Relaxed structures from a DFT study of a free-standing (101) film of 8 cation layers cut from polar orthorhombic (Pca21) HfO2; polar axis c, with 2 × (O replaced by 2 F) on each face per 36 Å² cell

They can include metastable forms, forms that only their symmetry keeps from distorting, and reference structures, such as a clean host or a free molecule. Many lattices were held, and may come from another functional. Learned potentials proposed many of the starting structures, and made any amorphous part.

A film (8 F, 16 Hf and 28 O atoms), relaxed in r2SCAN+rVV10:
52
Lattice="5.0147 0 0 0 7.2581 0 0 0 30.6" pbc="T T F"
F 1.838 3.994 6.988
F 0.392 0.422 7.636
Hf 1.58 4.008 8.859
F 4.731 3.258 9.026
O 2.44 2.087 9.089
O 2.629 5.794 9.06
Hf 1.518 0.288 9.173
F 0.249 5.712 9.637
O 0.293 1.003 10.617
Hf 3.683 2.21 10.822
O 2.325 3.934 10.79
O 2.703 0.226 10.984
Hf 3.601 5.575 11.015
O 4.72 3.878 11.536
O 4.727 6.399 12.542
Hf 1.318 0.34 12.608
O 2.653 2.139 12.583
O 2.349 5.56 12.725
Hf 1.297 3.731 12.838
O 0.22 1.95 13.269
O 2.345 0.258 14.357
O 0.262 4.5 14.404
Hf 3.669 5.723 14.445
Hf 3.677 1.853 14.647
O 2.633 3.686 14.596
O 4.754 0.08 15.145
O 4.765 2.561 16.202
O 2.627 5.685 16.196
Hf 1.32 3.844 16.287
O 2.37 1.781 16.423
Hf 1.276 7.247 16.523
O 0.215 5.451 16.928
O 2.405 3.84 18.006
O 0.273 0.674 18.125
Hf 3.686 1.931 18.08
Hf 3.761 5.357 18.342
O 2.69 7.157 18.333
O 4.85 3.498 18.661
O 2.656 2.093 19.829
O 0.073 5.832 19.81
Hf 1.482 0.076 20.074
Hf 1.214 3.606 20.13
O 2.564 5.222 20.251
O 0.339 1.628 20.629
O 2.996 0.209 21.477
O 4.761 3.857 21.544
Hf 3.916 5.667 21.806
Hf 3.824 2.031 21.863
F 2.193 3.237 22.071
F 0.636 6.654 22.076
F 4.394 1.613 23.612
F 3.269 5.352 23.553
